First-principles data

compound	space group	system	theory	remark	result
collapsed tetragonal CaFe2As2 (1 0 1) surface	-	3.7 Å film	PBEsol	doubtful	ionization energy 4.78 eV
MnNi2	-	(110) surface slab, about 8 Å thick	WC	-	net magnetic moment μ 1.57 μB per atom
stannite-type Cu2ZnGeS4	-	neutral Zn vacancy, 32-atom cell, from the pure elements	PW91	doubtful: it includes the strain energy of another functional's geometry	E_f 1.79 eV
Co2NiSi6 (1 0 0) surface	I4/mmm, no. 139	3.8 Å film	r2SCAN	doubtful	N(E) within ~0.2 eV of EF 0.478 states/eV per atom
Hf2S	P63/mmc, no. 194	neutral Hf vacancy, 24-atom cell	PBEsol	-	mean radial displacement of the defect's first coordination shell (positive outward) -0.005 angstrom; largest host-atom relaxation distance 0.069 angstrom
SrPbHfTiO6	Pmmm	-	MACE-MPA-0 (machine-learned potential)	doubtful: the cell and its end members may not have kept one structure	excess enthalpy over a mechanical mixture of P4/mmm Sr2HfTiO6 and P4/mmm Pb2HfTiO6 -2.488 meV/atom
BiSbO4 (0 1 0) surface	Cmmm, no. 65	7.4 Å film	PBE+D4	-	theoretical electronic band gap 1.55 eV
Al3P2As	Cm, no. 8	-	PBE+D3	-	formation enthalpy -0.60 eV atom⁻¹
BiTaSe4	-	free-standing 2D crystal	r2SCAN	-	N(E) within ~0.4 eV of EF 0.226 states/eV per atom
NbMoS3Se	P3m1, no. 156	Br-on-S substitution (site 3 of 3), 1 in 12	PBE+D3(BJ)	-	lattice parameter along the a axis 3.258 angstrom; unit-cell parameter c 12.28 angstrom; average nearest-neighbor distance at the 3-coordinate dopant site 2.650 angstrom; relative variation of the volume per atom 1.437 %
TiSiN2O	Cc, no. 9	neutral N vacancy (next to 2 Si and 1 Ti), 30-atom cell, from the pure elements	SevenNet-0+D3(BJ) (machine-learned potential)	-	E_f 4.37 eV
Ta2VC3	I4/mmm, no. 139	-	PET-OMat-S (machine-learned potential)	without LO-TO splitting	highest optical phonon frequency at Γ 747 cm^-1
ordered Ga0.5Al0.5As (1 1 0) surface	Pmn21, no. 31	7.2 Å film	PBE+SOC	-	EA 3.78 eV
Li2HfO3	C2/m, no. 12	Nb-on-Hf substitution, 16.7% Nb	LDA	-	lattice parameter along the a axis 9.305 angstrom; unit cell dimension b 4.121 angstrom; unit-cell parameter c 3.145 angstrom; average nearest-neighbor distance at the 6-coordinate dopant site 2.033 angstrom; relative variation of the volume per atom -0.580 %
YCuCoP2	I-4m2, no. 119	-	MACE-MPA-0 (machine-learned potential)	-	bulk modulus B0 100 GPa
ordered Si1.5Ge0.5C	C2, no. 5	-	PW91	doubtful: it includes the strain energy of another functional's geometry	formation enthalpy 0.22 eV atom⁻¹
argutite (GeO2)	-	Cl-on-O substitution, 1 in 16	PBEsol	-	ΔE_sub 4.95 eV
RuIr	P-6m2, no. 187	-	PBEsol	-	formation enthalpy -0.02 eV atom⁻¹
VTa2NbC4	Pmm2, no. 25	-	rev-vdW-DF2	-	N(E) within ~0.4 eV of EF 0.426 states/eV per atom
Al6PAs3Sb2	Pmm2	neutral Sb vacancy (site 1 of 2), 24-atom cell	SCAN	-	theoretical E_LUMO − E_HOMO 0.000 eV
wurtzite AlN	P63mc, no. 186	neutral native Al interstitial, under +1% of biaxial strain in the (0001) plane, 36-atom cell, Al-rich	r2SCAN+D3(BJ)	doubtful: it includes the strain energy of another functional's geometry	E_f 10.32 eV
CdZn5S6	P3m1, no. 156	-	PBEsol	-	lattice parameter along the a axis 3.829 angstrom; unit-cell parameter c 18.93 angstrom
MgCd2Se3	P21	Cu substituting for Mg, 1 in 4	HSE06	-	theoretical maximum gap around the Fermi energy 1.669 eV; theoretical E_LUMO − E_HOMO 0.000 eV
ordered Mg0.5Zn0.5Cl2	C2/m, no. 12	Bi-on-Mg substitution, under +1.6% of biaxial strain in the (100) plane ({0001} on the underlying hexagonal axes), 1 in 6	PBE+D3(BJ)	-	lattice parameter along the a axis 11.93 angstrom; unit cell dimension b 3.647 angstrom; unit-cell parameter c 6.310 angstrom; average nearest-neighbor distance at the 6-coordinate dopant site 2.845 angstrom; relative variation of the volume per atom 1.310 %